crystal & space group & theory & lowest optical phonon at the zone centre (negative if imaginary) [cm⁻¹] \\
\hline
tetragonal CuAgAl2Cl8 & P-4, no. 81 & SevenNet-l3i5 (machine-learned potential) & 30.30 \\